DFT results

We ran PBEsol on BeZnS2 (P3m1) (uniaxial strain ε = +3% along [0001]) (remark: without LO-TO splitting) and found that its highest optical phonon frequency at Γ is 536 cm^-1.